Calculated properties

At the DFT-PBEsol level, Li2CdSiSe3Te in Cm shows a bulk modulus B of 35 GPa. According to DFT-r2SCAN, AgPtPd2 in P4/mmm has a theoretical density of 13.82 g/cm³, an average nearest-neighbor distance ⟨dNN⟩ of 2.775 Å, a lattice constant a of 4.029 Å, a unit-cell edge length c of 3.818 Å and an average distance from the Ag site to its 12 nearest neighbors of 2.800 Å. At the DFT-HSE06 level, Sc2CoAg in P4/mmm (remark: without LO-TO splitting) shows a highest phonon wavenumber at q = 0 (without LO–TO splitting) of 251 cm-1. According to r²SCAN+rVV10, Fe2BiSbO8 in Immm (remark: not the ground state; doubtful: the cell and its end members may not have kept one structure) has a mixing energy relative to FeBiO4 and FeSbO4 in the Cmmm structure of 4.188 meV per atom. At the DFT (LDA) level, NbW in Fd-3m (-3% strain applied along the [001] axis) shows an electronic density of states near the Fermi level (within about 0.2 eV) of 0.588 states/eV per atom, an average Fermi velocity of 8.011 10⁵ m/s, a strain-induced change in total energy of 16.46 meV per atom and a uniaxial tensile stress (negative in compression) of -10.95 GPa. At the PET-OMAD-S (machine-learned potential) level, La2Pd2GeAs in P-6m2 (P = 2 GPa) shows a volume of 21.5 A^3/atom. At the rVV10 level, Au4TeSe in P4mm shows a second-order elastic constant C44 of 5.72 GPa, a max. Γ phonon freq. (computed cell) of 194.5 cm-1 and a Poisson's ratio νH in the Hill approximation of 0.331. At the DFT-r2SCAN level, Al5P4Sb in R3m shows a theoretical density of 2.854 g/cm³, an average nearest-neighbor distance ⟨dNN⟩ of 2.395 Å, a lattice constant a of 3.966 Å, a unit-cell edge length c of 48.77 Å and an average distance from the P site to its 4 nearest neighbors of 2.400 Å. According to HSE12s, TaVGa in Imma (biaxial ε∥ = +0.5%, (100) plane) has a theoretical band gap of 0.00 eV. At the DFT-PBEsol level, InGa5BAs7 in R3m (+1.5% uniaxial strain along [0001]) shows a lowest zone-center optical phonon frequency (negative if imaginary) of 32.45 cm-1. According to PET-OMAD-S (machine-learned potential), CaAg3Ga2 in Cmmm has a volume of 18.9 A^3/atom. At the PBEsol+DMFT level, Cs2SrMnI4Br2 in I4/mmm shows a largest local d moment surviving at long times in the paramagnet of 4.872 μB and a largest unscreened (instantaneous) d-shell local moment of 4.885 μB.